{"compound": "cubic AuBaGe", "space_group": "P2₁3, no. 198", "system": "antimony on the germanium site (SbGe), 1/8 substitution", "method": "DFT (LDA)", "density of electronic states g(E) within roughly 0.4 eV on either side of the Fermi level [states/eV per atom]": 0.478}
{"compound": "Zr3Ti5N8", "space_group": "F222", "method": "DFT-HSE06", "density of electronic states g(E) within roughly 0.4 eV on either side of the Fermi level [states/eV per atom]": 0.337}
{"compound": "trigonal Mo₂W₄Ta₃", "space_group": "P3̄m1, no. 164", "system": "neutral molybdenum-site vacancy (VMo), simulation box of 36 atoms", "method": "DFT-r2SCAN", "density of electronic states g(E) within roughly 0.4 eV on either side of the Fermi level [states/eV per atom]": 0.598}
{"compound": "WMo2VTe8", "space_group": "P1", "system": "neutral Te-on-Mo antisite (site 1 of 2), 24-atom cell", "method": "rVV10", "remark": "doubtful: it relaxed to a cell whose proportions differ from the given one's by over 8%", "density of electronic states g(E) within roughly 0.4 eV on either side of the Fermi level [states/eV per atom]": 0.596, "spin polarisation in the vicinity of the Fermi level [%]": -2.57, "total magnetic moment per cell [μ_B]": 0.470, "largest on-site spin moment [μ_B]": 0.248}
{"compound": "hexagonal MoTiW₂Te₈", "space_group": "P6̄m2, no. 187", "system": "neutral tungsten-site vacancy (VW), simulation box of 36 atoms", "method": "rVV10", "density of electronic states g(E) within roughly 0.4 eV on either side of the Fermi level [states/eV per atom]": 0.572}
{"compound": "triclinic Ga₂Rh₄Mg₅", "space_group": "P1̄, no. 2", "system": "neutral gallium-site vacancy (VGa), simulation box of 33 atoms", "method": "DFT-PBEsol", "density of electronic states g(E) within roughly 0.4 eV on either side of the Fermi level [states/eV per atom]": 0.334}
{"compound": "rhombohedral GaPt₃Sc₄", "space_group": "R3̄m, no. 166", "method": "BEEF-vdW", "density of electronic states g(E) within roughly 0.4 eV on either side of the Fermi level [states/eV per atom]": 0.673}
{"compound": "tetragonal NbTa₂O₆", "space_group": "P4₂/mnm, no. 136", "system": "neutral tantalum-site vacancy (VTa), simulation box of 36 atoms", "method": "HSEsol", "density of electronic states g(E) within roughly 0.4 eV on either side of the Fermi level [states/eV per atom]": 0.173}
{"compound": "tetragonal Pd₅LaCaP₂", "space_group": "P4/mmm, no. 123", "system": "yttrium on the lanthanum site (YLa), 1/4 substitution", "method": "r2SCAN+SOC", "density of electronic states g(E) within roughly 0.4 eV on either side of the Fermi level [states/eV per atom]": 0.229}
{"compound": "tetragonal NiMgSi", "space_group": "I4/mmm, no. 139", "system": "germanium on the silicon site (GeSi), 1/10 substitution", "method": "DFT (LDA)", "density of electronic states g(E) within roughly 0.4 eV on either side of the Fermi level [states/eV per atom]": 0.508}
{"compound": "cubic SnPtTi₆", "space_group": "Pm3̄, no. 200", "system": "gold on the platinum site (AuPt), 1/4 substitution", "method": "PBEsol+SOC", "density of electronic states g(E) within roughly 0.4 eV on either side of the Fermi level [states/eV per atom]": 1.187}
{"compound": "cubic ordered Fe₂CoSi₀.₇₅Ge₀.₂₅", "space_group": "P4̄3m, no. 215", "method": "DFT-HSE06", "density of electronic states g(E) within roughly 0.4 eV on either side of the Fermi level [states/eV per atom]": 0.346, "spin polarisation in the vicinity of the Fermi level [%]": -23.58, "largest on-site spin moment [μ_B]": 3.120}
{"compound": "Ti5Cu2Al3", "space_group": "P-1", "system": "neutral Cu vacancy, 30-atom cell", "method": "DFT-r2SCAN", "density of electronic states g(E) within roughly 0.4 eV on either side of the Fermi level [states/eV per atom]": 0.898}
{"compound": "hexagonal NiVP", "space_group": "P6̄2m, no. 189", "method": "DFT-r2SCAN", "density of electronic states g(E) within roughly 0.4 eV on either side of the Fermi level [states/eV per atom]": 0.855}
{"compound": "tetragonal NiPt₂Cr", "space_group": "P4/mmm, no. 123", "method": "r2SCAN+SOC", "density of electronic states g(E) within roughly 0.4 eV on either side of the Fermi level [states/eV per atom]": 0.969, "largest on-site spin moment [μ_B]": 3.108, "maximum absolute site-resolved orbital moment m_orb [μ_B]": 0.045}
{"compound": "orthorhombic Al₄CuNiW₂", "space_group": "Pmmm, no. 47", "method": "BLYP", "density of electronic states g(E) within roughly 0.4 eV on either side of the Fermi level [states/eV per atom]": 0.480}
{"compound": "trigonal Mn₂N", "space_group": "P3̄1m, no. 162", "system": "oxygen on the nitrogen site (ON) (site 1 of 2), 1/9 substitution", "method": "r2SCAN+rVV10", "density of electronic states g(E) within roughly 0.4 eV on either side of the Fermi level [states/eV per atom]": 0.523, "spin polarisation in the vicinity of the Fermi level [%]": 8.26, "total magnetic moment per cell [μ_B]": 45.82, "largest on-site spin moment [μ_B]": 2.701}
{"compound": "CrMnRuSb", "space_group": "F-43m", "system": "neutral Mn-on-Sb antisite, 32-atom cell", "method": "DFT-r2SCAN", "density of electronic states g(E) within roughly 0.4 eV on either side of the Fermi level [states/eV per atom]": 0.383, "spin polarisation in the vicinity of the Fermi level [%]": 73.43, "total magnetic moment per cell [μ_B]": 66.02, "largest on-site spin moment [μ_B]": 4.120}
{"compound": "orthorhombic MoP₂", "space_group": "Cmc2₁, no. 36", "method": "DFT (LDA)", "density of electronic states g(E) within roughly 0.4 eV on either side of the Fermi level [states/eV per atom]": 0.188}
{"compound": "PtAgBi2O6", "space_group": "R3", "method": "DFT-r2SCAN", "remark": "doubtful: the average over energy may be far from the value at the Fermi level itself, and can even change the other way", "density of electronic states g(E) within roughly 0.4 eV on either side of the Fermi level [states/eV per atom]": 0.302}
{"compound": "monoclinic Ga₁₃Cu₁₀Sc₂Si", "space_group": "Cm, no. 8", "method": "HSEsol", "density of electronic states g(E) within roughly 0.4 eV on either side of the Fermi level [states/eV per atom]": 0.210}
{"compound": "Ti2AlC MAX phase", "space_group": "P63/mmc", "system": "Sn substituting for Al, 25% Sn", "method": "AM05", "density of electronic states g(E) within roughly 0.4 eV on either side of the Fermi level [states/eV per atom]": 0.388}
{"compound": "Ba3SrMg4", "space_group": "P4/mmm", "system": "neutral Ba-on-Mg antisite (14-fold site), 32-atom cell", "method": "DFT-HSE06", "density of electronic states g(E) within roughly 0.4 eV on either side of the Fermi level [states/eV per atom]": 0.848}
{"compound": "Ti2V2GeSi", "space_group": "P4mm", "system": "Hf substituting for V, 1 in 8", "method": "DFT (LDA)", "density of electronic states g(E) within roughly 0.4 eV on either side of the Fermi level [states/eV per atom]": 0.653}
{"compound": "hexagonal AlNb₄SiC₂", "space_group": "P6̄m2, no. 187", "system": "germanium on the silicon site (GeSi), 1/4 substitution", "method": "DFT-r2SCAN", "density of electronic states g(E) within roughly 0.4 eV on either side of the Fermi level [states/eV per atom]": 0.370}
{"compound": "orthorhombic InZrHfMg", "space_group": "Pmmm, no. 47", "method": "r2SCAN+SOC", "density of electronic states g(E) within roughly 0.4 eV on either side of the Fermi level [states/eV per atom]": 0.760}
{"compound": "NbPd2", "space_group": "Immm", "method": "r2SCAN+rVV10", "density of electronic states g(E) within roughly 0.4 eV on either side of the Fermi level [states/eV per atom]": 0.601}
{"compound": "cubic NiIrY₂", "space_group": "Fm3̄m, no. 225", "method": "DFT-r2SCAN", "density of electronic states g(E) within roughly 0.4 eV on either side of the Fermi level [states/eV per atom]": 0.526}
{"compound": "trigonal AgNi₂Te₃", "space_group": "P3̄m1, no. 164", "system": "neutral nickel self-interstitial (Niᵢ), simulation box of 36 atoms", "method": "DFT-HSE06", "density of electronic states g(E) within roughly 0.4 eV on either side of the Fermi level [states/eV per atom]": 0.245}
{"compound": "monoclinic GaBa₂Te₄", "space_group": "P2₁/m, no. 11", "method": "MS0", "remark": "doubtful", "density of electronic states g(E) within roughly 0.4 eV on either side of the Fermi level [states/eV per atom]": 0.030}
{"compound": "triclinic Ag₁₀Pd₇Cu", "space_group": "P1̄, no. 2", "system": "two solute atoms near each other", "method": "DFT-PBEsol", "density of electronic states g(E) within roughly 0.4 eV on either side of the Fermi level [states/eV per atom]": 0.415, "pair interaction energy (negative = attractive) [eV]": 0.049}
{"compound": "tetragonal Pt₆CrV", "space_group": "P4/mmm, no. 123", "method": "DFT-PBEsol", "density of electronic states g(E) within roughly 0.4 eV on either side of the Fermi level [states/eV per atom]": 0.981, "spin polarisation in the vicinity of the Fermi level [%]": 55.87, "largest on-site spin moment [μ_B]": 2.972}